Calculated properties

amorphous RuO<sub>2</sub> film on Ru(0001) bearing 3.8 OH/nm² (model of the native oxide on Ru), bis(ethylcyclopentadienyl)ruthenium adsorbed on a full inhibitor layer of pyridine (bound by pyridine → pyridine*; 1.9 per nm²), 1.57 nm² cell, gas at 10 Pa; transition-state theory on optB88-vdW//r2SCAN+rVV10 (remark: not checked against measurements; its electronic state is in doubt; one patch of a glass that a learned potential made; the reference layer relaxed to a lower form; with estimated vibrations); log10 of the fractional coverage of physisorbed or chemisorbed intact molecules in equilibrium with the gas at 250 °C, not counting reactions: -1.8
β-Si<sub>3</sub>N<sub>4</sub>(0001) surface with OH and NH densities of 6.0 and 6.0 nm⁻², respectively, trimethoxy(propyl)silane adsorbed, 1.50 nm² cell, gas at 10 Pa; transition-state theory on optB88-vdW//r2SCAN+rVV10 (remark: not checked against measurements; the slab has a lower form); log10 of the fractional coverage of physisorbed or chemisorbed intact molecules in equilibrium with the gas at 250 °C, not counting reactions: -4.4
monoclinic HfO<sub>2</sub>(-111) chlorinated to 2.3 Cl/nm² at terminal sites and 6.9 Cl/nm² at bridging sites, tetrakis(tert-butoxo)hafnium adsorbed, 1.31 nm² cell, gas at 10 Pa; transition-state theory on optB88-vdW//r2SCAN+rVV10 (remark: not checked against measurements; includes the strain of a crowded layer); log10 of the fractional coverage of physisorbed or chemisorbed intact molecules in equilibrium with the gas at 250 °C, not counting reactions: -3.7
bare Si-Co-Si-terminated CoSi<sub>2</sub>(111) surface, MoCl5 adsorbed, 1.10 nm² cell, gas at 10 Pa; transition-state theory on optB88-vdW//r2SCAN+rVV10 (remark: not checked against measurements; a lower, reacted state exists); log10 of the fractional coverage of physisorbed or chemisorbed intact molecules in equilibrium with the gas at 250 °C, not counting reactions: 0.0
bare TiN(100), Mo(CO)6 adsorbed on a full inhibitor layer of hexanethiol (bound by HexSH → C6H13S* + ½ H2; 5.6 per nm²), less one molecule per cell,, 1.78 nm² cell, gas at 10 Pa; transition-state theory on optB88-vdW//r2SCAN+rVV10 (remark: not checked against measurements; with estimated vibrations); log10 of the fractional coverage of physisorbed or chemisorbed intact molecules in equilibrium with the gas at 250 °C, not counting reactions: -6.5
methylated amorphous SiO2 (a model of SiOCH), with 2.8 Si-CH3 and 1.4 OH per nm², carrying the product of Mo(CO)6 → Mo(CO)5* + CO, H2 adsorbed, 1.45 nm² cell, gas at 10 Pa; transition-state theory on rev-vdW-DF2//r2SCAN+rVV10 (remark: not checked against measurements; one patch of a glass that a learned potential made; the slab may have a lower form); log10 of the fractional coverage of physisorbed or chemisorbed intact molecules in equilibrium with the gas at 250 °C, not counting reactions: -7.2
clean Cu(111) surface, tris(dimethylamino)silane adsorbed on a full inhibitor layer of butanethiol (bound by BuSH → C4H9S* + ½ H2; 6.1 per nm²), 1.48 nm² cell, gas at 10 Pa; transition-state theory on rev-vdW-DF2//r2SCAN+rVV10 (remark: not checked against measurements; with estimated vibrations); log10 of the fractional coverage of physisorbed or chemisorbed intact molecules in equilibrium with the gas at 250 °C, not counting reactions: -11.3
clean W(110) surface, tetrakis(dimethylamido)hafnium adsorbed on a full inhibitor layer of butanethiol (bound by BuSH → C4H9S* + ½ H2; 6.1 per nm²), less one molecule per cell,, 1.48 nm² cell, gas at 10 Pa; transition-state theory on r2SCAN+rVV10 (remark: not checked against measurements; the reference layer relaxed to a lower form; with estimated vibrations); log10 of the fractional coverage of physisorbed or chemisorbed intact molecules in equilibrium with the gas at 250 °C, not counting reactions: -9.7
amorphous WO3 with 4.1 OH per nm² (a model of tungsten's native oxide), carrying the product of O-H* + Ru(EtCp)(NC4H4) → O-Ru(EtCp)* + pyrrole, H2 adsorbed, 1.46 nm² cell, gas at 10 Pa; transition-state theory on r2SCAN+rVV10 (remark: not checked against measurements; includes a rearrangement of the surface; one patch of a glass that a learned potential made; the reference surface relaxed to a lower form); log10 of the fractional coverage of physisorbed or chemisorbed intact molecules in equilibrium with the gas at 250 °C, not counting reactions: -6.6
H/Si(100)-(2×1) at one H per dimer atom, H2 adsorbed on a full inhibitor layer of butylphosphonic acid (bound by BuPO3H2 + H* → PC4H10O3* + H2; 5.1 per nm²), 1.18 nm² cell, gas at 10 Pa; transition-state theory on r2SCAN+rVV10 (remark: this method missed its lab check on layers' densities and losses); log10 of the fractional coverage of physisorbed or chemisorbed intact molecules in equilibrium with the gas at 250 °C, not counting reactions: -7.2
clean Ir(111) surface, HfCl4 adsorbed on a full inhibitor layer of aniline (bound by aniline → aniline*; 1.3 per nm²), less one molecule per cell,, 1.59 nm² cell, gas at 10 Pa; transition-state theory on optB88-vdW//r2SCAN+rVV10 (remark: not checked against measurements; a better pose may have been missed; with estimated vibrations); log10 of the fractional coverage of physisorbed or chemisorbed intact molecules in equilibrium with the gas at 250 °C, not counting reactions: 0.0
clean Pt(111) surface, (1,3-cyclohexadiene)(p-cymene)ruthenium adsorbed, 1.07 nm² cell, gas at 10 Pa; transition-state theory on optB88-vdW//r2SCAN+rVV10 (remark: not checked against measurements; crowded by its periodic images; its electronic state is in doubt; the adsorbed molecule has a nearly broken bond); log10 of the fractional coverage of physisorbed or chemisorbed intact molecules in equilibrium with the gas at 250 °C, not counting reactions: 0.0
hydroxylated w-ZnO(0001) with 5.6 bridging OH nm⁻², tetrakis(dimethylamido)hafnium adsorbed on a full inhibitor layer of aniline (bound by aniline + OH* → C6H6N* + H2O; 4.9 per nm²), less one molecule per cell,, 1.44 nm² cell, gas at 10 Pa; transition-state theory on rev-vdW-DF2//r2SCAN+rVV10 (remark: not checked against measurements; the polar slab has an unscreened field; with estimated vibrations); log10 of the fractional coverage of physisorbed or chemisorbed intact molecules in equilibrium with the gas at 250 °C, not counting reactions: -10.2
amorphous Al<sub>2</sub>O<sub>3</sub> surface bearing 7.2 OH groups per nm², H2O adsorbed on a full inhibitor layer of acetylacetone (enol) (bound by Hacac + OH* → C5H7O2* + H2O; 3.6 per nm²), 1.11 nm² cell, gas at 10 Pa; transition-state theory on optB88-vdW//r2SCAN+rVV10 (remark: r2SCAN+rVV10 missed its lab check on layers' densities and losses; one patch of a glass that a learned potential made; the slab has a lower form); log10 of the fractional coverage of physisorbed or chemisorbed intact molecules in equilibrium with the gas at 250 °C, not counting reactions: -4.0
amorphous MoO3 with 4.1 OH per nm² (a model of molybdenum's native oxide), MoO2Cl2 adsorbed on a full inhibitor layer of ethanol (bound by EtOH + OH* → C2H5O* + H2O; 3.4 per nm²), 1.46 nm² cell, gas at 10 Pa; transition-state theory on r2SCAN+rVV10 (remark: not checked against measurements; one patch of a glass that a learned potential made; with estimated vibrations); log10 of the fractional coverage of physisorbed or chemisorbed intact molecules in equilibrium with the gas at 400 °C, not counting reactions: -7.8
amorphous Ta<sub>2</sub>O<sub>5</sub> surface bearing 4.7 OH groups per nm², MoCl5 adsorbed on a full inhibitor layer of trimethoxy(propyl)silane (bound by Si(nPr)(OMe)3 + H* → SiC5H13O2* + CH4O; 1.6 per nm²), 1.27 nm² cell, gas at 10 Pa; transition-state theory on r2SCAN+rVV10 (remark: not checked against measurements; one patch of a glass that a learned potential made; the slab has a lower form; with estimated vibrations); log10 of the fractional coverage of physisorbed or chemisorbed intact molecules in equilibrium with the gas at 400 °C, not counting reactions: -4.9
(0001)-oriented Ru with a (2×2) superstructure of hcp-bound O (one O per four surface Ru atoms), tetrakis(tert-butoxo)hafnium adsorbed, 1.76 nm² cell, gas at 10 Pa; transition-state theory on optB88-vdW//r2SCAN+rVV10 (remark: not checked against measurements; includes a rearrangement of the surface); log10 of the fractional coverage of physisorbed or chemisorbed intact molecules in equilibrium with the gas at 250 °C, not counting reactions: -2.4
hydroxylated (-111) surface of monoclinic ZrO<sub>2</sub>, with 4.5 bridging OH groups per nm², tetrakis(dimethylamido)zirconium adsorbed on a full inhibitor layer of butanethiol (bound by BuSH + OH* → C4H9S* + H2O; 3.0 per nm²), 1.33 nm² cell, gas at 10 Pa; transition-state theory on rev-vdW-DF2//r2SCAN+rVV10 (remark: not checked against measurements; with estimated vibrations); log10 of the fractional coverage of physisorbed or chemisorbed intact molecules in equilibrium with the gas at 250 °C, not counting reactions: -15.9
wurtzite CoO(0001) with 5.7 bridging OH per nm² (a model of cobalt's native oxide), tricarbonyl(trimethylenemethane)ruthenium adsorbed on a full inhibitor layer of ethanol (bound by EtOH + OH* → C2H5O* + H2O; 5.7 per nm²), less one molecule per cell,, 1.40 nm² cell, gas at 10 Pa; transition-state theory on optB88-vdW//r2SCAN+rVV10 (remark: not checked against measurements; this method nearly closes the oxide's gap; with estimated vibrations); log10 of the fractional coverage of physisorbed or chemisorbed intact molecules in equilibrium with the gas at 250 °C, not counting reactions: -9.8
clean Rh(111) surface, bis(ethylcyclopentadienyl)ruthenium adsorbed on a full inhibitor layer of butanethiol (bound by BuSH → C4H9S* + ½ H2; 7.0 per nm²), 0.99 nm² cell, gas at 10 Pa; transition-state theory on r2SCAN+rVV10 (remark: not checked against measurements; r2SCAN+rVV10's magnetism here may be an artefact; with estimated vibrations); log10 of the fractional coverage of physisorbed or chemisorbed intact molecules in equilibrium with the gas at 250 °C, not counting reactions: -9.3
4H-SiC(0001), with one H on each top Si atom, tricarbonyl(2,3-dimethylbutadiene)ruthenium adsorbed, 0.98 nm² cell, gas at 10 Pa; transition-state theory on rev-vdW-DF2//r2SCAN+rVV10 (remark: not checked against measurements; on the hexagonally stacked one of this polytype's two terraces); log10 of the fractional coverage of physisorbed or chemisorbed intact molecules in equilibrium with the gas at 250 °C, not counting reactions: -10.4
Mo(110) surface covered by half a monolayer of oxygen on triply coordinated sites in a (2×1) pattern, MoF6 adsorbed, 1.12 nm² cell, gas at 10 Pa; transition-state theory on optB88-vdW//r2SCAN+rVV10 (remark: not checked against measurements; includes a rearrangement of the surface); log10 of the fractional coverage of physisorbed or chemisorbed intact molecules in equilibrium with the gas at 250 °C, not counting reactions: 0.0
amorphous Si<sub>2</sub>N<sub>2</sub>O with surface coverages of 1.7 nm⁻² for NH<sub>2</sub>, 3.4 nm⁻² for OH and 3.4 nm⁻² for NH, bis(ethylcyclopentadienyl)ruthenium adsorbed on a full inhibitor layer of (dimethylamino)trimethylsilane (bound by SiMe3(NMe2) + H* → SiC3H9* + C2H7N; 2.5 per nm²), 1.18 nm² cell, gas at 10 Pa; transition-state theory on optB88-vdW//r2SCAN+rVV10 (remark: not checked against measurements; one patch of a glass that a learned potential made; the slab has a lower form; with estimated vibrations); log10 of the fractional coverage of physisorbed or chemisorbed intact molecules in equilibrium with the gas at 250 °C, not counting reactions: -6.8